Computed values

| Compound | Symmetry | Theory | Energy offset between the first and second valence bands [eV] |
|---|---|---|---|
| ordered Sr0.5Ca0.5As | P-62m | r2SCAN+rVV10 | 0.00 |
| promethium yttrium niobium oxide (PmYNb2O8) | I-4 | r2SCAN | 0.00 |
| C13H5F5O2 | P21 | r2SCAN+rVV10 | 0.00 |
| rubidium potassium aluminum hydride (Rb2KAlH6) | Fm-3m | r2SCAN | 0.00 |
| thallium praseodymium actinium sulfide (Tl3Pr2AcS6) | C2/m | r2SCAN+rVV10 | 1.05 |
| Cd2Ba5Sb4O2 | C2/m | r2SCAN+rVV10 | 0.45 |
| C14H19N3 | P21 | r2SCAN+rVV10 | 0.07 |
| thallium yttrium bismuth oxide (TlYBi2O6) | R3 | r2SCAN | 0.03 |
| cesium sodium vanadium sulfide (Cs2NaVS4) | P21/m | r2SCAN+rVV10 | 0.01 |
| Rh2K2GeO6 | C2/m | r2SCAN | 0.00 |
| RbLaPdO3 | C2/m | r2SCAN | 0.10 |
| lithium strontium bismuth sulfide (LiSrBiS3) | P21/m | r2SCAN | 0.21 |
| barium palladium phosphide (Ba4PdP2) | I-42d | r2SCAN+rVV10 | 0.16 |
| sodium zinc rhodium fluoride (NaZnRhF6) | P-31c | r2SCAN | 0.00 |
| C13H8F2N4S | C2/c | r2SCAN+rVV10 | 0.09 |
| La3AgSnSe7 | P63 | r2SCAN+rVV10 | 0.02 |
| yttrium gallium oxide (Y4Ga2O9) | P21/c | r2SCAN | 0.00 |
| ordered Ge0.5Si0.5 | Pmma | r2SCAN | 0.03 |
| C5H5NS | P21/c | r2SCAN+rVV10 | 0.00 |
| C14H10BrNO2 | P-1 | r2SCAN+rVV10 | 0.03 |
| cesium lithium samarium bromide (Cs2LiSmBr6) | Fm-3m | r2SCAN+rVV10 | 0.00 |
| thulium sulfide (Tm10S19) | P42/n | r2SCAN | 0.00 |
| NaNd3GeS7 | P63 | r2SCAN | 0.00 |
| cesium lead neptunium oxide (CsPb2NpO6) | R3 | r2SCAN | 0.44 |